| Formula | Symmetry | Method | Shear modulus G [GPa] | Young modulus [GPa] |
|---|---|---|---|---|
| Ca3GaN3 | P63/m | r2SCAN+rVV10 | 59 | 145 |